| Compound | Case | Functional | Remark | Nuclear quadrupole coupling constant C_Q of ⁷¹Ga [MHz] |
|---|---|---|---|---|
| amorphous phase of InGaZnO$_4$ (3 K/ps quench) | Ga atom (bonded to 5 O; 3.11 Å from the defect) at interstitial H (charge -1; as H on metal; nearest metals Zn at 1.7 Å, In at 2.0 Å, Ga at 2.4 Å, Zn at 3.0 Å and Ga at 3.1 Å) | LAK on r2SCAN geometries | such values missed their lab check; a learned potential made the glass; usually not the lowest form at this charge | 13.6 |